Simulation summary

compound, system, theory, remark, result
an O vacancy in amorphous In-Ga-Zn oxide (In:Ga:Zn = 10:1:1), 177-atom sample no. 3, HSE06 (relaxed in HSE06), a learned potential made the glass; not checked against measurements; corrected for the glass's own relaxation, long-range migration barrier from the deepest site (charge +2) 1.40 eV
interstitial H near the interface of SiO2 on the polar faces of 4H-SiC, "1.0 Å into the 4H-SiC from interface 1, the Si face, (0001), of 4H-SiC against SiO2, bonded to 1 C + 1 Si at charge +1, bonded to 3 Si at charge -1", DFT-HSE06, one site in one model; a metastable level; its depth differs with its charge; this method missed its lab check, transition level above valence band of 4H-SiC (0/-1) 1.26 eV; transition level below conduction band of 4H-SiC (0/-1) 1.87 eV; transition level above valence band of amorphous SiO2 (0/-1) 3.44 eV; transition level below conduction band of amorphous SiO2 (0/-1) 4.04 eV
the aqueous equilibrium [Zn(H2PO4)(H2O)5]⁺ ⇌ [Zn(HPO4)(H2O)5] + H⁺, "ligand, in any protonation state: phosphate", r2SCAN-D4/SMD//B3LYP-D4 with 12 explicit outer waters, the same calculation in ωB97M-V/SMD missed its lab check; the method's mean absolute error on like measurements is 2.6 log units, pKa at 25 °C 0.0
bare Cu(111), "reaction hexyne → C6H9* + H* (by C-H scission; hexyne = 3-hexyne), 0.88 nm² cell", RPBE//r2SCAN+rVV10, not checked against measurements, "reaction energy (from the separated reactants to the adsorbed products, with the surface annealed) 0.87 eV"
gas-phase electron-impact dissociative ionization e + RuF₂(CO) → RuF₂⁺ + CO + 2e, -, B2GP-PLYP-D3(BJ)//ωB97X-D3(BJ), not checked against measurements, thermochemical threshold energy at 0 K 11.45 eV
"the aqueous cleavage of the Si-N bond of SiF-NH at a corner of the cage Si4(NH)6, whose other corners bear H (a cluster model of silicon nitride) by OH⁻", "3 further explicit waters, etchant at 1 mol/L, associative path", ωB97M-V/SMD//B3LYP-D4, this method missed its lab check; ωB97M-V's Si-N barriers are far below those from measured etch rates, gas-phase electronic part of the Gibbs energy barrier at 25 °C -77.6 kJ/mol; continuum solvation part of the Gibbs energy barrier at 25 °C 53.4 kJ/mol; zero-point part of the Gibbs energy barrier at 25 °C 15.4 kJ/mol; thermal enthalpy part of the Gibbs energy barrier at 25 °C -3.9 kJ/mol; entropic (-TΔS) part of the Gibbs energy barrier at 25 °C 63.7 kJ/mol
"amorphous SiOC (9 at.% C, no H, modeled as Si₄₂C₁₀O₆₄)", "one H2 molecule, lowest-energy site in one cell, centered 3.05 Å from the nearest atom of the pristine glass, shortest contact H–O 2.75 Å", PBE0-D3(BJ) on r2SCAN+rVV10 geometries, not checked against measurements; the glass is a bond-switching model, "solution energy (from the free gas, negative if bound) -0.14 eV"
gaseous TiCl4(NH3), -, PBE0-D3(BJ), -, shortest Ti-Cl distance (centre to ligand) 2.197 Å; longest Ti-Cl distance (centre to ligand) 2.211 Å; Ti-N distance (centre to ligand) 2.273 Å; intrinsic atomic orbital charge on the central Ti 1.22 e; Bader charge on the central Ti 2.12 e
amorphous Al₂O₃ film surface with an areal OH density of 7.2/nm², "acetic acid adsorbed, A = 1.11 nm² per cell", transition-state theory on ωB97M-V//r2SCAN+rVV10, not checked against measurements; includes a surface proton's move; one patch of a glass that a learned potential made; the slab has a lower form, Arrhenius activation energy of molecular desorption (250 °C) 1.36 eV; log10 of the rate constant of molecular desorption in s⁻¹ (150 °C) 2.2; log10 of the rate constant of molecular desorption in s⁻¹ (250 °C) 5.3; log10 of the rate constant of molecular desorption in s⁻¹ (350 °C) 7.4; log10 of the rate constant of molecular desorption in s⁻¹ (450 °C) 8.9
hydrolysis of Si(OH)₃–OSiH₃ (a cluster mimicking SiO₂) at the Si–O bond promoted by H₃PO₄(aq), "3 additional explicit water molecules, 1 M etchant, associative mechanism", PBE0-D3(BJ)/SMD//B3LYP-D4, this method missed its lab check; the change with temperature is unreliable, "log10 of the Eyring rate per bond in s⁻¹ (80 °C, 1 mol/L of etchant) -0.8; log10 of the Eyring rate per bond in s⁻¹ (160 °C, 1 mol/L of etchant) -0.4"
breaking of the germanium-germanium bond in Ge(GeH₃)₃-GeH₃ (a molecular model of germanium) by the HF₂⁻ ion in water, "with 3 extra water molecules treated explicitly, 1 mol L⁻¹ etchant, direct pathway involving no adduct", PBE0-D3(BJ)/SMD//B3LYP-D4, "this method missed its lab check; no saddle was found, so a constrained structure stands in for it", "Gibbs energy of the first transition state relative to the separated reactants (Ge-F forms and Ge-Ge breaks, 25 °C) 176.1 kJ/mol"
CuInP2S6-type monolayer of CuInP2S6 in its polar form, "the polar form is taken with its dipole pointing up, in an applied vertical field D/ε0, positive upward, atoms held fixed", DFT-PBEsol, not checked against measurements, out-of-plane electronic polarizability per area over ε0 (slope of the potential step against the field) 5.17 Å
dissociation of adsorbed SiClF₂ into SiClF* and F* on Si-terminated Mo₃Si(110), -, harmonic transition-state theory on RPBE//rev-vdW-DF2, -, "log10 of the forward rate constant in s⁻¹ (200 °C) 6.7; log10 of the forward rate constant in s⁻¹ (300 °C) 7.8; log10 of the forward rate constant in s⁻¹ (400 °C) 8.6; log10 of the backward rate constant in s⁻¹ (300 °C, per site at unit coverages) 10.9"
Co/Si-terminated CoSi₂(110) with adsorbed CH₂NH, -, optB88-vdW//rev-vdW-DF2, the same calculation in rev-vdW-DF2 missed its lab check, "adsorption energy (negative if bound) -2.00 eV; formation energy (against CH4(g), NH3(g) and H2(g)) 0.35 eV"
gas-phase dissociation SnMe2F⁺ → SnMeF⁺ + CH3, -, ωB97M-V//ωB97X-D3(BJ), not checked against measurements, dissociation energy at 0 K 2.92 eV
gas-phase dissociative ionization e⁻ + InCpCl2 → InCl2⁺ + Cp + 2 e⁻, -, PBE0-D3(BJ)//ωB97X-D3(BJ), not checked against measurements, thermochemical threshold energy at 0 K 10.27 eV